Calculated properties

## Al2 Cu1 (I4/mcm), P trapped at a vacancy of Cu, P next to 2 Cu and 8 Al
DFT (r2SCAN) results
vibrational energy ħω of P in the fixed host (lowest of three modes): 20 meV
vibrational energy ħω of P in the fixed host (middle of three modes): 20 meV
vibrational energy ħω of P in the fixed host (highest of three modes): 32 meV